In2GaAlSbAs2P [Cm]; vdW-DF; mixing enthalpy with respect to Cm In2GaAlAs3P and Cm In2GaAlSb3P 16.54 meV per atom